First-principles data

trigonal tantalum niobium vanadium nitride (Ta₃Nb₂VN₆) in P321
functional: PBE
remark: doubtful: it includes the strain energy of another functional's geometry
energy relative to the composition-weighted average of TaNbN₂ and TaVN₂ in their P321 forms: 1.277 meV atom⁻¹